Computed values

Compound, Space group, System, Method, Remark, Result
Ba3Al6Si2O16, #1, -, DFT (r2SCAN), -, computed band gap 4.83 eV
ordered In0.25Ga0.75N, #8, -, DFT (r2SCAN), -, net moment 0.00 μB per atom
Rh2MoO6, P42/mnm, -, hybrid DFT (HSE06), -, net moment 0.00 μB per atom
RaB6, #221, -, DFT (r2SCAN), -, energy of formation -0.41 eV per atom
V2CrMnSi, #160, (20-25) facet, DFT (r2SCAN), may be polar, surface energy 2.44 J/m²
CdSbAs, Pna21, temperature: 300, DFT (PBEsol), -, lattice thermal conductivity in its best direction at 300 K by the Boltzmann equation in PBEsol 2.93 W/(m K); mean lattice thermal conductivity with one isotope of each element at 300 K by the Boltzmann equation in PBEsol 2.77 W/(m K); share of the heat-carrying phonons' scattering that is by four-phonon collisions at 300 K by the Boltzmann equation in PBEsol 13.8 %; free path beyond which half of the heat is carried at 300 K by the Boltzmann equation in PBEsol 124.3 nm; lattice thermal conductivity along a at 300 K by the Boltzmann equation in PBEsol 2.75 W/(m K); lattice thermal conductivity along b at 300 K by the Boltzmann equation in PBEsol 2.60 W/(m K)
HgGa2GeP4, #31, "temperature: 300, grain: 50", hybrid DFT (HSE06), -, lattice thermal conductivity in its best direction at 300 K by the Boltzmann equation in HSE06 14.49 W/(m K); mean lattice thermal conductivity with one isotope of each element at 300 K by the Boltzmann equation in HSE06 13.65 W/(m K); share of the heat-carrying phonons' scattering that is by four-phonon collisions at 300 K by the Boltzmann equation in HSE06 10.2 %; free path beyond which half of the heat is carried at 300 K by the Boltzmann equation in HSE06 365.1 nm; lattice thermal conductivity along a at 300 K by the Boltzmann equation in HSE06 14.49 W/(m K); lattice thermal conductivity along b at 300 K by the Boltzmann equation in HSE06 11.33 W/(m K)
Li2LaScCd2Sb4, P-3m1, "temperature: 300, bands: hse06", "derived from Boltzmann transport at a constant relaxation time (r2SCAN's bands fitted to HSE06's, with spin-orbit coupling), and from Boltzmann transport with scattering in proportion to the density of states (r2SCAN's bands fitted to HSE06's, with spin-orbit coupling)", -, Seebeck coefficient without doping at 300 K on which both models agree 25 μV/K
InGaSe3, #9, "wavelength: 470, thickness: 400, diameter: 20, bias: 0.8, gap: HSE06, bands: semilocal", "a photodiode's simulation (drift-diffusion, with HSE06's gap and AMSET on r2SCAN's bands)", -, photodiode bandwidth 18.07 GHz; quantum efficiency at 470 nm 94 %; bandwidth-efficiency product 17.06 GHz; saturation current density 4155.0 A/cm²
Cs2HfWB2O9, P212121, -, DFT (r2SCAN), without LO-TO splitting, top optical phonon 1459 cm⁻¹
Li3Au2Sn2, P-4m2, -, DFT (r2SCAN), -, volume 18.8 Å³ per atom
SrCu4Zn2, #14, -, DFT (r2SCAN), -, density 7.12 g/cm³; energy above competing phases 45 meV/atom; cohesive energy 3.00 eV/atom; states at Fermi level 0.35 per eV per atom
Hf2Si3, #59, -, DFT (r2SCAN), -, resistivity at 300 K 20.7 μΩ cm
wurtzite ZnS, #186, -, "r2SCAN+rVV10 with the gap of HSE06, with independent particles", -, highest principal long-wave refractive index 2.30; energy of the single oscillator that stands for its dispersion 7.3 eV
ordered Ge0.625Si0.375S2, #1, -, optB86b-vdW, -, density 2.77 g/cm³; energy above competing phases 23 meV/atom
YAgTe2, P-421m, -, r2SCAN+rVV10, -, volume 29.4 Å³ per atom